Calculated properties

Within hybrid DFT (HSE06), Mg2LiSi4N7 in P21 is found to have a theoretical smallest direct gap of 6.37 eV and a signed distance to the hull of all other phases (positive above) of 8 meV/atom.